Sn2VTe4 (P-1, No. 2) by PET-OMat-S (machine-learned potential) -> formation energy per atom -0.2 eV atom⁻¹
SnSe2 (tin diselenide) (R-3m, No. 166) by RPA@r2SCAN -> formation energy per atom -0.4 eV atom⁻¹; vs measured: SnSe2 (P-3m1): formation enthalpy = -124.7 kJ/mol (298 K)